α-PbF2 in Pnma, (010) surface, 5.8 Å film by DFT (PBEsol) → electron affinity χ 1.78 eV
WMoN2 in P3m1, (11-20) surface, 5.8 Å film by DFT (r2SCAN) → electron affinity χ 3.98 eV
monoclinic SnSSe in Cm, two-dimensional crystal, 1 layer by PBE+D3(BJ) (remark: doubtful) → electron affinity χ 5.23 eV
tetragonal Li<sub>3</sub>SbO<sub>4</sub>(100) surface in I4/mmm, 10.4 Å film by PBE+D3(BJ) → electron affinity χ 3.99 eV
tetragonal YSc<sub>2</sub>InN<sub>4</sub>(100) surface in I-4m2, 11.5 Å film by DFT (PBEsol) → electron affinity χ 2.79 eV
WPCl, neutral P-on-Cl antisite in a sheet, 36-atom cell by hybrid DFT (HSE06) (remark: doubtful) → electron affinity χ 6.27 eV
wurtzite ZnS(10-10) surface, 10.0 Å film by PBEsol+D3(BJ) → electron affinity χ 3.86 eV [expt.: ZnS (zincblende, F-43m): electron affinity = 3.9 eV]
orthorhombic BaH<sub>2</sub>(001) surface in Pnma, 11.6 Å film by DFT (PBE) → electron affinity χ 1.09 eV
trigonal ordered Ga<sub>0.5</sub>Al<sub>0.5</sub>Te in P3m1, two-dimensional crystal, 2 layers by PBE+D3 (remark: doubtful) → electron affinity χ 3.23 eV
α-TeI in P-1, sheet, 1 layer by DFT-LDA → electron affinity χ 4.67 eV
rutile (TiO<sub>2</sub>), (100) slab, 11.5 Å film by PBE+U → electron affinity χ 5.08 eV [expt.: TiO2 (rutile, P42/mnm): electron affinity = 4 eV (single crystal, derived from Au barrier height, assuming effective mass 9 m0, Au Schottky barrier)]
tetragonal Zn<sub>2</sub>GeS<sub>4</sub>(101) surface in I-42m, 14.0 Å film by HSE06@PBE → electron affinity χ 3.31 eV